{"compound": "rhombohedral HgRb2P", "space_group": "No. 166", "system": "(11-26) face", "method": "r²SCAN", "remark": "perhaps lowered by a distortion", "surface energy γ [J/m2]": 0.3}
{"compound": "rhombohedral silica", "space_group": "No. 148", "system": "(01-12) face", "experiment": "SiO2 (phase not stated): mean surface energy 0.2577 J/m² (powder, filler surface in air, sum of dispersion and polar components, gravimetric wetting measurement)", "method": "r2SCAN+rVV10", "surface energy γ [J/m2]": 0.8}
{"compound": "tetragonal Pb4Pd4CoZr4", "space_group": "No. 111", "system": "(001) face", "method": "r²SCAN", "surface energy γ [J/m2]": 1.4}
{"compound": "monoclinic Fe2Zn3SiS8", "space_group": "No. 7", "system": "(120) face", "method": "r²SCAN", "remark": "perhaps lowered by a distortion", "surface energy γ [J/m2]": 0.6}
{"compound": "SrCaGe2O6", "space_group": "Pmn21", "system": "(010) surface", "method": "r²SCAN", "surface energy γ [J/m2]": 1.3}
{"compound": "orthorhombic NbCaO3", "system": "(112) face", "method": "PBEsol", "surface energy γ [J/m2]": 1.4}
{"compound": "SmCo2Be2", "space_group": "I4/mmm", "system": "(110) surface", "method": "r²SCAN", "remark": "perhaps lowered by a distortion", "surface energy γ [J/m2]": 1.6}
{"compound": "tetragonal MnVTiC", "space_group": "No. 107", "system": "(211) face", "method": "r²SCAN", "surface energy γ [J/m2]": 2.8}
{"compound": "orthorhombic Ni2Fe", "space_group": "No. 63", "system": "(001) face", "method": "r²SCAN", "surface energy γ [J/m2]": 2.1}
{"compound": "U2Os3Si", "space_group": "P63/mmc", "system": "(11-22) surface", "method": "r²SCAN", "surface energy γ [J/m2]": 2.1}
{"compound": "rhombohedral sodium indate", "space_group": "No. 166", "system": "(10-14) face", "method": "r²SCAN", "surface energy γ [J/m2]": 0.8}
{"compound": "orthorhombic HgTeO2F2", "space_group": "No. 63", "system": "(100) face", "method": "r²SCAN", "surface energy γ [J/m2]": 0.2}
{"compound": "orthorhombic GaMn", "space_group": "No. 51", "system": "(001) face", "method": "r²SCAN", "surface energy γ [J/m2]": 1.1}
{"compound": "tetragonal MnMoNbB2", "space_group": "No. 127", "system": "(111) face", "method": "r²SCAN", "surface energy γ [J/m2]": 3.2}
{"compound": "tetragonal V2OTe2", "space_group": "No. 139", "system": "(001) face", "method": "r2SCAN+rVV10", "surface energy γ [J/m2]": 0.2}
{"compound": "trigonal Pt3Ni2", "space_group": "No. 164", "system": "(0001) face", "method": "r²SCAN", "surface energy γ [J/m2]": 1.1}